Computed values

Ga4N3As [Cm] was studied in r2SCAN+SOC (remark: doubtful: it includes the strain energy of another functional's geometry), where its energy of formation equals -0.28 eV per atom.